Simulation summary

| Crystal | System | Method | Remark | Result |
|---|---|---|---|---|
| gaseous Co(CO)(NO)(N2) | name: carbonyl(dinitrogen)(nitrosyl)cobalt | ωB97M-V//ωB97X-D3(BJ) | spin-contaminated | contribution of cobalt 3d atomic orbitals to the molecular orbital holding the excess electron in the relaxed anion 38 %; contribution of nitrogen 2p atomic orbitals to the molecular orbital holding the excess electron in the relaxed anion 34 %; contribution of carbon 2p atomic orbitals to the molecular orbital holding the excess electron in the relaxed anion 14 %; contribution of oxygen 2p atomic orbitals to the molecular orbital holding the excess electron in the relaxed anion 7 %; fraction of the relaxed anion's excess-electron orbital outside the occupied free-atom shells 7 %; r.m.s. radius of the attached electron's orbital in the geometry-optimised anion 1.9 angstrom |
| gaseous Co(MeCp)2 | name: bis(methylcyclopentadienyl)cobalt | ωB97M-V//ωB97X-D3(BJ) | - | contribution of cobalt 3d atomic orbitals to the molecular orbital holding the excess electron in the relaxed anion 89 %; contribution of carbon 2p atomic orbitals to the molecular orbital holding the excess electron in the relaxed anion 9 %; r.m.s. radius of the attached electron's orbital in the geometry-optimised anion 1.1 angstrom |